Computed values

Calculations on CdSe₂ (space group Pnnm) with r2SCANh yield a computed band gap of 0.9 eV.
Calculations on a (213̄0)-oriented Hf₂TaW₃ surface (space group P6₃/mmc) with r2SCAN yield a work function of 3.9 eV.
Calculations on CdSb₃₂O₄₇ (space group P1) with r2SCANh yield a computed band gap of 1.9 eV.
Calculations on Rb3GdSc2O6 (space group I-42d) with r2SCAN yield a bulk modulus of 44 GPa.